1. MnBe3 in I4/mmm, double counting: fixed, bands: pbesol, kelvin: 300: PBEsol+DMFT at 300 K with a fixed double counting, paramagnetic DMFT gap in the paramagnetic phase 0.0 eV, DMFT mass renormalization 2.45, DMFT-calculated electronic heat capacity coefficient per f.u. 14.0 mJ/(mol K²), largest long-lived local moment along one axis in paramagnetic DMFT 0.61 Bohr magnetons, largest equal-time local moment along one axis in DMFT 1.81 Bohr magnetons